First-principles data

Q: What does TASK give for an O vacancy with added H near the interface of amorphous HfO2 on amorphous InGaZnO4 (6.3 Å into the amorphous InGaZnO4 from interface 1) (remark: one site in one model; the glass itself may hold the carrier; the passivant doesn't stay bonded at the defect; includes a wider rearrangement of the stack; its depth differs with its charge; the same calculation in HSE06 missed its lab check)?
A: The transition level above valence band of amorphous InGaZnO4 (+3/+1) is 1.66 eV.